HSEsol run on Ba3Sr3Ir3Al2Ga [Cm], -0.8% uniaxial strain along [010] finished: density of states within about 0.4 eV of the Fermi level = 0.654 states/eV per atom, energy relative to the unstrained cell = 0.313 meV/atom, uniaxial stress, positive in tension = -0.323 GPa
TM run on V3Te2Se2 [C2/m], AFM, alternating (010) planes finished: density of states within about 0.4 eV of the Fermi level = 0.520 states/eV per atom, largest spin moment on one atom = 1.635 μB, energy relative to the ferromagnetic start = -15.29 meV per V atom